First-principles data

orthorhombic SnO (space group Pmn2₁), +0.5% biaxial strain in the (010) plane by PBE+D3(BJ) → elastic strain energy 0.077 meV atom⁻¹, mean in-plane stress (negative in compression) 0.352 GPa
Al₅Ga₃Te₄Se₄, freestanding sheet, +1.6% biaxial strain in its plane by PET-OMat-S (machine-learned potential) → elastic strain energy 3.969 meV atom⁻¹, mean in-plane 2D stress (positive = tensile) 1.126 N/m